First-principles data

Task: estimate the GW (G0W0 from LDA) result for rhombohedral perovskite KNbO3.
Answer: calculated direct band gap 4.943 eV

Task: estimate the GGA-PBE result for ordered AlP0.5Sb0.5 in R3m, No. 160 (using the Al2PAs cell parameters) (remark: doubtful: the gap is so narrow that the bands may be crossed or inverted).
Answer: calculated direct band gap 0.611 eV